MnAl2(PO4)2(OH)2·8H2O (P-1) | r2SCAN+U | elastic constant C44 21.1 GPa | elastic constant C55 29.9 GPa | elastic constant C66 39.2 GPa | elastic constant C14 2.5 GPa | elastic constant C15 -4.3 GPa | elastic constant C16 6.0 GPa
Ba2MnTeSe2 (Pnma) | r2SCAN+rVV10 | E_above_hull 0.0 meV per atom | cohesive energy of the solid 4.48 eV atom⁻¹ | volumetric mass density 5.32 g/cc | ΔE_f with SOC -1.837 eV atom⁻¹